Calculated properties

r2SCAN predicts that Ta4NbRh5 [P4/mmm] has a Bader partial charge averaged over Ta sites of 1.09 e, a Bader partial charge averaged over Nb sites of 1.02 e and a Bader partial charge averaged over Rh sites of -1.07 e.
r2SCAN gives ZnPdNiTi [I4̄m2, #119] a Bader partial charge averaged over Ti sites of 1.44 e, a Bader partial charge averaged over Ni sites of -0.50 e, a Bader partial charge averaged over Pd sites of -0.96 e and a Bader partial charge averaged over Zn sites of 0.02 e.
r2SCAN predicts that In₇Ir₅ [I4mm, #107] has a Bader partial charge averaged over Ir sites of -0.96 e and a Bader partial charge averaged over In sites of 0.68 e.
r²SCAN+rVV10 predicts that NdTe [Fm-3m] has a Bader partial charge averaged over Nd sites of 1.50 e and a Bader partial charge averaged over Te sites of -1.50 e.
r2SCAN gives TiPt2Zn2 [C2/m] a Bader partial charge averaged over Ti sites of 1.55 e, a Bader partial charge averaged over Pt sites of -1.09 e and a Bader partial charge averaged over Zn sites of 0.31 e.
r2SCAN predicts that Ga₇PdSr₂ [P4̄m2, #115] has a Bader partial charge averaged over Sr sites of 1.37 e, a Bader partial charge averaged over Pd sites of -0.82 e and a Bader partial charge averaged over Ga sites of -0.28 e.
r²SCAN+rVV10 gives Rb₃Sb₂OCl₁₀ [I4/mmm, #139] a Bader partial charge averaged over Rb sites of 0.88 e, a Bader partial charge averaged over Sb sites of 2.32 e, a Bader partial charge averaged over O sites of -1.24 e and a Bader partial charge averaged over Cl sites of -0.60 e.
r2SCAN gives Pt₄TaY₂Si₃ [P4̄m2, #115] a Bader partial charge averaged over Y sites of 1.82 e, a Bader partial charge averaged over Ta sites of 1.41 e, a Bader partial charge averaged over Pt sites of -1.75 e and a Bader partial charge averaged over Si sites of 0.65 e.
r2SCAN predicts that Rh₄RuMn [P4/mmm, #123] has a Bader partial charge averaged over Mn sites of 0.74 e, a Bader partial charge averaged over Ru sites of 0.18 e and a Bader partial charge averaged over Rh sites of -0.23 e.
r2SCAN predicts that CuPdCo [P4/nmm, #129] has a Bader partial charge averaged over Co sites of 0.24 e, a Bader partial charge averaged over Pd sites of -0.37 e and a Bader partial charge averaged over Cu sites of 0.13 e.
r²SCAN+rVV10 gives InLaBa₂S₅ [Cmc2₁, #36] a Bader partial charge averaged over Ba sites of 1.49 e, a Bader partial charge averaged over La sites of 1.89 e, a Bader partial charge averaged over In sites of 1.30 e and a Bader partial charge averaged over S sites of -1.23 e.
r2SCAN gives La2TiPd3As4 [P-4m2] a Bader partial charge averaged over La sites of 1.61 e, a Bader partial charge averaged over Ti sites of 1.24 e, a Bader partial charge averaged over Pd sites of -0.54 e and a Bader partial charge averaged over As sites of -0.71 e.